Simulation summary

Q: What does r2SCAN molecular dynamics give for the recoil ejection of SiCl3 from the surface of Si0.5Ge0.5(100)-(2×1), with one H on each dimer atom, then modified (added HCl: 4.9 per nm²) (kick along the outward normal to the group SiCl3 as a whole, which has 1 Si-Ge bond to the surface and whose Si lies 1.18 Å below the highest atom, 1.22 nm² cell at 0 K, one trajectory after a recoil of 3.918 eV)?
A: The mag. moment on the SiCl3 (atomic spheres, 22.79 fs) is 0.00 μ_B, the mag. moment on the SiCl3 (atomic spheres, 46.99 fs) is 0.00 μ_B, the mag. moment on the SiCl3 (atomic spheres, 77.79 fs) is 0.00 μ_B, the mag. moment on the SiCl3 (atomic spheres, 121.79 fs) is 0.00 μ_B and the mag. moment on the SiCl3 (atomic spheres, 200.99 fs) is 0.46 μ_B.

Q: What does HSE06 ΔSCF on r2SCAN+rVV10 geometries give for a C atom (bonded to 2 H, C and B; one of 3 alike) of gaseous triethylborane (BEt3) (isolated gas-phase molecule)?
A: The carbon 1s ionisation energy referred to the vacuum level and calibrated against one measured line is 289.80 eV and the E_B(C 1s) − E_B(C 1s of C bonded to 4 H in gas-phase CH4) is -1.04 eV.

Q: What does PW6B95-D3(BJ)//ωB97X-D3(BJ) give for the NbCl5···CH3CH(CH3)OH reactant complex on the gas-phase protonolysis pathway to Nb(CH3CH(CH3)O)Cl4 + HCl (singlet state) (remark: not checked against measurements)?
A: The ΔH(298 K) relative to separated reactants is -84.9 kJ mol⁻¹.

Task: estimate the LAK + Landauer transport result for the Σ9 (221) symmetric tilt grain boundary about the [1-10] axis in CsCl-type RuAl with Si in place of Ru (solute concentration per unit boundary area: 1.25 nm⁻²) (remark: the same calculation in r2SCAN missed its lab check on pure metals' clean boundaries; may not be converged).
Answer: added area-specific resistance vs. the undoped boundary 0.285 fΩ m², Sharvin-corrected specific resistance 1.19 fΩ m², mean electron reflection probability 62.0 % and area-normalized Landauer conductance 0.5228 ×10¹⁵ S/m²

Task: estimate the DD-PBE0 on HSE06 geometries result for the N(O)-V(O) associate in α-Al2O3 (charge +2, spin 1/2, about C1 symmetry, nucleus: O with 4 Al at 1.87 to 1.96 Å, 2.57 Å from the atom with the most spin).
Answer: isotropic hyperfine interaction with the oxygen-17 nucleus -9.43 MHz, A_dip(¹⁷O) (A∥ = A_iso + 2A_dip) -5.07 MHz, ¹⁷O C_Q 2.54 MHz and net spin within the atom's Voronoi cell 0.026 electrons

Q: What does r²SCAN give for an O atom (bonded to 1 In, 1 Ga and 1 Zn; 2.77 Å from the defect) at an O vacancy (charge 0; the missing O was bonded to 2 Ga and 1 Zn; nearest metals Ga at 1.4 Å, Ga at 1.4 Å, Zn at 2.1 Å, In at 3.1 Å and Zn at 3.2 Å) in a-In–Ga–Zn–O with cation ratio In:Ga:Zn = 1:1:2 (remark: not checked against measurements; a learned potential made the glass; with the core hole its sign may differ)?
A: The O 1s XPS binding energy shift (initial-state approximation) referenced to the mean of all O sites in the defect-free film is -0.31 eV and the ΔE_B(O 1s, initial state) with respect to the same site in the defect-free cell is 0.03 eV.

Task: estimate the PBEsol on rescaled r2SCAN geometries result for a free-standing 0.92 nm diameter [100] nanowire of ScAl3 (Pm-3m, No. 221) (longitudinal transport at 300 K, one 16-atom Al12Sc4 unit per period) (remark: not checked against measurements; very sensitive to the Fermi level).
Answer: ballistic Landauer conductance at μ − E_F = -0.2 eV 4.54 G₀, ballistic Landauer conductance at μ − E_F = -0.1 eV 5.65 G₀, ballistic Landauer conductance at μ − E_F = +0.1 eV 3.92 G₀ and ballistic Landauer conductance at μ − E_F = +0.2 eV 5.58 G₀

Task: estimate the ωB97M-V//ωB97X-D3(BJ) result for the gas-phase reaction Si(CH3)2(N(CH3)2)2 + Si(O)(OSiH3)3 → Si(CH2)(CH3)(N(CH3)2)2 + Si(OH)(OSiH3)3 (second reactant: a molecular model of a non-bridging oxygen, which is an Si-O radical; surface modeled: silica) (remark: not checked against measurements).
Answer: ΔH‡ (298 K, doublet path, vs. separated reactants) -25.4 kJ mol⁻¹

Task: estimate the TASK result for near-interface V_N, SiO2 on the polar faces of GaN (in GaN, 1.3 Å from interface 1 (GaN (0001), Ga face, against SiO2), 4 Ga neighbours) (remark: one site in one model; the defect moves or rebonds away from this site; includes a wider rearrangement of the stack; the same calculation in HSE06 missed its lab check).
Answer: E(+1/0) − E_V, with E_V of GaN 2.11 eV and E(0/-1) − E_V, with E_V of GaN 2.76 eV

Task: estimate the ωB97M-V//ωB97X-D3(BJ) result for the gas-phase dissociative electron attachment e⁻ + SnMe2(OMe) → SnMe2⁻ + OCH3 (remark: not checked against measurements).
Answer: thermochemical threshold E_th(0 K) 1.49 eV

Q: What does r²SCAN give for the C(Si)-O(C) associate in 4H-SiC (4H polytype, charge +2, on the Si site with 4 C at 1.88 to 1.89 Å and the C site with 4 Si at 1.88 to 1.90 Å, atom: O with 3 Si at 1.84 Å, part of the defect)?
A: The net Bader charge on O in the ground state is -1.66 e.

Q: What does GGA-PBEsol give for Ta diffusion in the Σ9 symmetric tilt grain boundary of fcc Cu with (221) boundary plane and [1-10] tilt axis (remark: the same calculation in r2SCAN missed its lab check)?
A: The Q = E_f + E_m along [1-10] (E_f = 0 if no defect must form) is 1.24 eV and the Q = E_f + E_m along [11-4] (E_f = 0 if no defect must form) is 1.44 eV.

Q: What does ωB97M-V//ωB97X-D3(BJ) give for the gas-phase dissociation Se(vinyl)Cl⁺ → SeCl⁺ + C2H3 (remark: not checked against measurements)?
A: The reaction energy for dissociation at 0 K is 3.78 eV.

Task: estimate the LC-ωPBE-D3(BJ)/SMD//B3LYP-D4 result for H3PO4-promoted Si–N bond cleavage by H2O in aqueous solution at a Si(OH)-NH corner of the silicon nitride model cage Si4(NH)6 (H on the other corners) (1 M etchant, 3 more waters treated explicitly, associative channel) (remark: this method missed its lab check; in ωB97M-V/SMD it lies below a neighboring minimum, so is no barrier from that side).
Answer: G_rel of the 6th TS (Si–N bond scission, T = 25 °C, zero at separated reactants) -21.0 kJ mol⁻¹

Q: What does PBE0-D3(BJ)//ωB97X-D3(BJ) give for the gas-phase dissociation RuF2 → RuF + F (remark: not checked against measurements)?
A: The D_0 is 5.15 eV.

Q: What does PBEsol on r2SCAN geometries give for Fe on Zr's site at the I2 stacking fault on (0001) in Zr (P63/mmc, No. 194) (remark: not checked against measurements)?
A: The E_seg at the site nearest the fault plane, negative for binding is -0.056 eV and the minimum segregation energy among sites near the fault, negative if attractive is -0.111 eV.

Q: What does RPBE//r2SCAN+rVV10 give for the etch step *NbO + *Cl → NbOCl(g) (the Nb is an adatom, and takes Cl from the terrace) on Nb(110) with a terrace Cl density of 3.3 per nm² (cell area 1.23 nm²) (remark: not checked against measurements; its electronic state is in doubt)?
A: The ΔE_rxn before desorption of the products is 0.22 eV and the reaction energy to the adsorbed product in its most stable configuration found is -0.12 eV.

Task: estimate the r2SCAN+rVV10 result for (2,4-dimethylpentadienyl)(ethylcyclopentadienyl)ruthenium adsorbed on Si(100)-(2×1), with one H on each dimer atom (0.85 intact molecules per nm²).
Answer: E_def(surface) 0.01 eV, deformation energy of the adsorbate 0.03 eV, interaction energy between the deformed adsorbate and the deformed surface -0.60 eV and adsorption energy contribution from nonlocal vdW correlation -0.52 eV

Q: What does ωB97M-V//ωB97X-D3(BJ) give for the gas-phase dissociation Ta(vinyl)Cl4⁻ → Ta(vinyl)Cl3 + Cl⁻ (remark: not checked against measurements)?
A: The reaction energy for dissociation at 0 K is 2.51 eV.

Q: What does r2SCAN+rVV10//rev-vdW-DF2 give for an adlayer of Me-amd on Si-terminated CoSi2(111) (1.49 nm² cell, Me-amd: N,N'-dimethylacetamidinate) (remark: not checked against measurements; at best metastable in rev-vdW-DF2; a forced packing, past saturation)?
A: The adlayer formation energy per adsorbate at 4.7 nm⁻², from CH4(g), NH3(g) and H2(g) is 4.90 eV.

Task: estimate the r2SCAN on HSE06 geometries result for the N(O)-H(i) associate in cubic In2O3 (charge +1, spin 1/2, about C1 symmetry, nucleus: In with 5 O at 2.14 to 2.32 Å and 1 N at 2.15 Å, 2.15 Å from the atom with the most spin) (remark: this charge is never the stable one).
Answer: net spin within the atom's Voronoi cell -0.006 electrons

Task: estimate the DFT-LDA result for P42/nmc tetragonal HfO2, Sm on 12.5% of cation sites, compensating O vacancies on 3.12% of O sites (fully relaxed, single Hf28Sm4O62 SQS) (remark: the same calculation in r2SCAN+rVV10 missed its lab check; the tetragonal cell is distorted, and is tetragonal only on average; nearer to cubic than to tetragonal).
Answer: energy relative to the polar o-phase (Pca2_1) -27.9 meV per formula unit

Q: What does r2SCAN-D4//ωB97X-D3(BJ) give for the gas-phase dissociative ionization e⁻ + WOCl4(SMe2) → WCl4(SMe2)⁺ + O + 2 e⁻ (remark: not checked against measurements)?
A: The thermochemical threshold E_th(0 K) is 13.26 eV.

Task: estimate the HSE06 on r2SCAN+rVV10 geometries result for ZrO2, polar orthorhombic phase (Pca21) ((001)-oriented film under -2% epitaxial (biaxial) strain, coherent polarization switching through the tetragonal phase) (remark: not checked against measurements).
Answer: polarization switching barrier 42.7 meV per formula unit

Task: estimate the transition-state theory on r2SCAN+rVV10 result for the reaction O-H* + MoCl5 → O-MoCl4* + HCl on OH-covered Cu2O(100) (5.6 bridging OH per nm²), a model for native Cu oxide (1.43 nm² slab cell, gas phase at 10 Pa) (remark: this method missed its lab check on sticking probabilities; a lower path may exist; an electron probably moves on adsorption; includes a rearrangement of the surface).
Answer: Arrhenius activation energy of the reaction from the adsorbed state at 250 °C 0.52 eV, log10 of the forward prefactor in s⁻¹ at 250 °C, with the adsorbed state as the initial state 13.5 and log10 of the rate constant from the adsorbed state in s⁻¹ at 250 °C 8.5

Task: estimate the HSE06-D3(BJ)//r2SCAN+rVV10 result for the reaction H* + H* → H2(g) (recombinative desorption) at the two atoms of one dimer (Ge-H and Sn-H) on otherwise Cl-passivated Ge(001)-2×1 surface (surface supercell of 2.56 nm²) (remark: not checked against measurements; the surface rearranged as it relaxed).
Answer: reaction energy with products at infinite separation 0.97 eV, energy of reaction to the adsorbed products (desorption not included) 0.80 eV and desorption energy of the gaseous product 0.17 eV

Task: estimate the rev-vdW-DF2 result for Ru(dmbd)(CO)2 adsorbed on Ru(0001) (dmbd: 2,3-dimethylbutadiene).
Answer: nearest-neighbor distance from adsorbate Ru to surface Ru 2.58 Å, minimum bond length from adsorbed-species carbon to surface ruthenium 2.09 Å, minimum bond length from adsorbed-species oxygen to surface ruthenium 2.16 Å, r_max(Ru–C), adsorbate-internal bonds 2.26 Å, max. C-C bond length (adsorbate) 1.50 Å and r_max(C–O), adsorbate-internal bonds 1.27 Å

Q: What does r2SCAN+rVV10 give for V_O defect in the interface region of a-Al2O3 on a-InGa3Zn2O8 (1.7 Å into the amorphous InGa3Zn2O8 from interface 2, total charge 0, reaction: the O vacancy + H2 → 2 H on its cations) (remark: one path at one site in one model; more than one step, with one saddle converged; not checked against measurements)?
A: The forward barrier height is 1.08 eV and the E_a,rev is 1.20 eV.

Q: What does B2GP-PLYP-D3(BJ)//ωB97X-D3(BJ) give for gaseous RuH(CO)2 (name: dicarbonylhydridoruthenium) (remark: not checked against measurements)?
A: The vertical ionization potential is 8.31 eV, the adiabatic ionization energy is 7.41 eV, the electron affinity at the fixed neutral geometry is 1.61 eV, the EA_adiab is 2.20 eV and the anion vertical electron detachment energy (VEDE) is 2.57 eV.

Task: estimate the rev-vdW-DF2 result for a 6-atom Ni cluster on monolayer WS2 (unreacted with the surface) (remark: the same calculation in r2SCAN+rVV10 missed its lab check).
Answer: energy of the heaped or upright form less the flat-lying form 0.48 eV

Task: estimate the LAK on r2SCAN geometries result for an O atom (bonded to 1 In, 1 Ga and 1 Zn; 2.78 Å from the defect) at interstitial H (charge -1; as a hydroxyl; nearest metals Ga at 2.2 Å, Ga at 2.5 Å, Ga at 2.7 Å, Zn at 2.8 Å and In at 3.0 Å) in a-InGaZnO4 (remark: such values missed their lab check; a learned potential made the glass; metals trap two of the electrons, and in HSE06 such forms are almost never as stable as charge +1; includes a lasting rearrangement of the glass; the sign means little, as η is near 1).
Answer: C_Q(¹⁷O) -3.69 MHz

Q: What does r²SCAN give for ZnO:Sb (P6_3mc, N_Sb = 8.8×10²⁰ cm⁻³, substitutional on 2.08% of the Zn sublattice) (neutral dopants in a periodic supercell, lattice constants fixed at the undoped r2SCAN values, 3m site symmetry, without SOC) (remark: not checked against measurements; another form is close in energy, and other methods may prefer it)?
A: The doped-to-undoped band velocity ratio at the Fermi surface, corrected for supercell band folding is 0.91, the spectral weight of the band crossing E_F after unfolding is 84 %, the antimony admixture in the band at the Fermi energy is 3.7 % and the wavefunction weight of the undoped band on the replaced atom at k_F is 0.9 %.